First-principles data

the dissociation of adsorbed N<sub>2</sub>H<sub>4</sub> into adsorbed NH<sub>2</sub>NH and H on C<sub>6</sub>H<sub>6</sub>-precovered Mo(110) (1.1 C<sub>6</sub>H<sub>6</sub> per nm²) (slab cell with a surface area of 1.75 nm²) was studied in r2SCAN+rVV10//rev-vdW-DF2 (remark: the same calculation in rev-vdW-DF2 missed its lab check on clean surfaces' barriers), where its activation barrier from the adsorbed reactant equals 0.45 eV and its reverse activation barrier from the separately adsorbed products equals 1.95 eV.
the Cu(111) surface reaction Cp → cyclo[CCHCHCHCH] + H (all species adsorbed) was studied in RPBE//rev-vdW-DF2, where its activation barrier from the adsorbed reactant equals 1.89 eV.
Within rev-vdW-DF2, the reaction PF* → F* + P* on Ni/Si-terminated NiSi(010) (axes b < a < c) (remark: this method missed its lab check) is found to have an activation barrier from the adsorbed reactant of 0.69 eV.
Within RPBE//rev-vdW-DF2, Al(CH<sub>2</sub>CHCH<sub>2</sub>)Cl<sub>2</sub>* → Al(CH<sub>2</sub>CHCH<sub>2</sub>)Cl* + Cl* on the Al-terminated NiAl(100) surface is found to have an activation barrier from the adsorbed reactant of 0.08 eV and an energy of the transition state relative to the gas-phase reactant of -1.85 eV.
the splitting of surface-bound IrF<sub>6</sub> into surface-bound IrF<sub>5</sub> and F on the Al/Ir-terminated (110) face of IrAl already carrying 7.8 adsorbed hydrogen atoms per square nanometer (slab cell with a surface area of 1.02 nm²) was studied in rev-vdW-DF2 (remark: this method missed its lab check on clean surfaces' barriers; the layer rearranges into a higher form than its reference, and a lower one may exist; an adsorbed state may be short-lived), where its activation barrier from the adsorbed reactant equals 0.00 eV.
the surface reaction N<sub>2</sub>H<sub>4</sub>(ads) → 2 NH<sub>2</sub>(ads) on Ir(211) with 1.6 preadsorbed Cp ligands per nm² (slab cell with a surface area of 1.82 nm²) was studied in optB88-vdW//rev-vdW-DF2 (remark: the same calculation in rev-vdW-DF2 missed its lab check on clean surfaces' barriers), where its activation barrier from the adsorbed reactant equals 0.16 eV and its reverse activation barrier from the separately adsorbed products equals 2.68 eV.
Within rev-vdW-DF2, the reaction Ru(CH2CHCHCH2)(PhEt)* → Ru(CH2CHCHCH)(PhEt)* + H* on Ru(0001) precovered with 5.0 O per nm² (1.59 nm² cell, PhEt: ethylbenzene) (remark: this method missed its lab check on clean surfaces' barriers; a pose with a barely broken bond is lower; an adsorbed state may be short-lived) is found to have an activation barrier from the adsorbed reactant of 0.59 eV.
the reaction HfCp2Cl2* → HfCp2Cl* + Cl* on Hf/N-terminated HfN(100) was studied in rev-vdW-DF2 (remark: this method missed its lab check; the saddle has no imaginary mode on a rigid slab), where its activation barrier from the adsorbed reactant equals 0.63 eV and its energy of the transition state relative to the gas-phase reactant equals -1.13 eV.
Within RPBE//rev-vdW-DF2, the surface step SiBrN(CH<sub>3</sub>)<sub>2</sub>* → N(CH<sub>3</sub>)<sub>2</sub>* + SiBr* on molybdenum/silicon-terminated tetragonal MoSi<sub>2</sub>(110) is found to have an activation barrier from the adsorbed reactant of 0.90 eV.
the reaction Ru(Me-amd)2(CO)2* → Ru(Me-amd)(CO)2* + Me-amd* on Ru/Si-terminated CsCl-type RuSi(110) (Me-amd: N,N'-dimethylacetamidinate) was studied in optB88-vdW//rev-vdW-DF2 (remark: the same calculation in rev-vdW-DF2 missed its lab check; the path may rise further; only an estimate, as no saddle converged), where its activation barrier from the adsorbed reactant equals 0.44 eV and its energy of the transition state relative to the gas-phase reactant equals -0.95 eV.
Within rev-vdW-DF2, SiH<sub>4</sub>* → SiH<sub>3</sub>* + H* on the Si-terminated TaSi<sub>2</sub>(10-12) surface with 7.9 CH<sub>3</sub>/nm² preadsorbed (slab cell with a surface area of 1.53 nm²) (remark: this method missed its lab check on clean surfaces' barriers; the surface itself rearranges; the layer rearranges into a higher form than its reference, and a lower one may exist; it may split as it lands; the layer has a lower arrangement that the search missed) is found to have an activation barrier from the adsorbed reactant of 0.20 eV.
the reaction CC(O)CHC(O)O* → OC(O)CHCO* + C* on Rh(100) was studied in RPBE//rev-vdW-DF2, where its activation barrier from the adsorbed reactant equals 1.01 eV.
Within optB88-vdW//rev-vdW-DF2, the reaction Ti(CH3)Cl3* → Ti(CH3)Cl2* + Cl* on Al-terminated γ-TiAl(110) precovered with 8.8 Cl per nm² (slab cell with a surface area of 1.37 nm²) (remark: the same calculation in rev-vdW-DF2 missed its lab check on clean surfaces' barriers; the surface itself rearranges; the layer rearranges into a lower form than its reference; an adsorbed state may be short-lived; counts from the reactant's rearranged layer; the top may be too high, as its layer is in a higher form than the reactant's; the search may have missed a lower arrangement of the layer; may include a further rebuilding of the surface; the layer is metastable; only an estimate, as no saddle converged) is found to have an activation barrier from the adsorbed reactant of 3.02 eV.
Within rev-vdW-DF2, dissociation of adsorbed CH<sub>3</sub>NH into CH<sub>3</sub>N* and H* on Al-terminated ZrAl<sub>3</sub>(110) (D0₂₃ structure) (remark: this method missed its lab check) is found to have an activation barrier from the adsorbed reactant of 1.34 eV.
Within rev-vdW-DF2, SiH<sub>4</sub>* → SiH<sub>3</sub>* + H* on the Si-terminated CoSi<sub>2</sub>(111) surface with 6.3 CH<sub>2</sub>CHCH<sub>2</sub>/nm² preadsorbed (slab cell with a surface area of 1.12 nm²) (remark: this method missed its lab check on clean surfaces' barriers; the surface itself rearranges; the barrier may be too high, as the path starts above the reactants' lowest state; the layer rearranges into a higher form than its reference, and a lower one may exist; the search may have missed a lower arrangement of the layer; the barrier may be too low, as DFT didn't follow the whole path) is found to have an activation barrier from the adsorbed reactant of 2.34 eV.
the reaction C2H6* → C2H5* + H* on W(110) was studied in RPBE//rev-vdW-DF2 (remark: the reactant is unbound in this method, so this means little), where its activation barrier from the adsorbed reactant equals 0.85 eV.
the bond-breaking step that turns adsorbed AlH<sub>2</sub>Cl into adsorbed AlHCl plus hydrogen adatom on Al/Ru-terminated RuAl(110) was studied in r2SCAN+rVV10//rev-vdW-DF2 (remark: the same calculation in rev-vdW-DF2 missed its lab check; the slab's lower magnetic state isn't used), where its activation barrier from the adsorbed reactant equals 0.03 eV and its energy of the transition state relative to the gas-phase reactant equals -4.32 eV.
Within rev-vdW-DF2, Al(Me-amd)I2 dissociation on Al-terminated Ni<sub>2</sub>Al<sub>3</sub>(10-11) (Al(Me-amd)I2* → AlI<sub>2</sub>* + Me-amd*) (Me-amd: N,N'-dimethylacetamidinate) (remark: this method missed its lab check; an adsorbate has partly split; only an estimate, as no saddle converged) is found to have an activation barrier from the adsorbed reactant of 1.24 eV.
the reaction Cu(hfac)(cod)* → Cu(cyclo[CH2CH2CHCHCH2CHCHCH])(hfac)* + H* on Al-terminated θ-CuAl2(001) precovered with 21.9 Cu per nm² (1.83 nm² cell, cod: 1,5-cyclooctadiene, hfac: hexafluoroacetylacetonate) was studied in r2SCAN+rVV10//rev-vdW-DF2 (remark: the same calculation in rev-vdW-DF2 missed its lab check on clean surfaces' barriers; the surface itself rearranges; the layer rearranges into a lower form than its reference; an adsorbed state may be short-lived; it may split as it lands; the barrier may be far too high, as the path may not begin at the reactant's lowest pose; counts from the reactant's rearranged layer; the top may be too high, as its layer is in a higher form than the reactant's; the layer is metastable), where its activation barrier from the adsorbed reactant equals 0.81 eV.
Within r2SCAN+rVV10//rev-vdW-DF2, AlCl3F* → AlCl3* + F* on Al-terminated Al3Ta(110) with 8.6 F nm⁻² preadsorbed (surface cell area 1.4 nm²) (remark: the same calculation in rev-vdW-DF2 missed its lab check on clean surfaces' barriers; the surface itself rearranges; an adsorbed state may be short-lived; only an estimate, as no saddle converged) is found to have an activation barrier from the adsorbed reactant of 1.99 eV.
cyclo[CCCCCHCH]* → CCCHCHCC* on the Si/Ti-terminated (0001) surface of Ti<sub>5</sub>Si<sub>3</sub> was studied in optB88-vdW//rev-vdW-DF2 (remark: the same calculation in rev-vdW-DF2 missed its lab check; the program warned about an electronic state), where its activation barrier from the adsorbed reactant equals 0.97 eV.
the reaction SiCl4* → SiCl3* + Cl* on Si-terminated PtSi(011) (axes b < a < c) precovered with 3.8 CH2CHCH2 per nm² (slab cell with a surface area of 1.58 nm²) was studied in RPBE//rev-vdW-DF2 (remark: the barrier may be too high, as the path starts above the reactants' lowest state; the barrier may be too low, as DFT didn't follow the whole path; the reactant is unbound in this method, so this means little), where its activation barrier from the adsorbed reactant equals 0.84 eV.
Within rev-vdW-DF2, the reaction Mo(NH3)(PF3)4* → Mo(NH2)(PF3)4* + H* on Mo/N-terminated β-Mo2N(001) (remark: this method missed its lab check) is found to have an activation barrier from the adsorbed reactant of 0.66 eV.
Within RPBE//rev-vdW-DF2, the reaction H2* → 2 H* on Al/Sc-terminated Al3Sc(111) precovered with 16.4 Al per nm² (slab cell with a surface area of 1.16 nm²) is found to have an activation barrier from the adsorbed reactant of 0.93 eV and an energy of the transition state relative to the gas-phase reactant of 0.94 eV.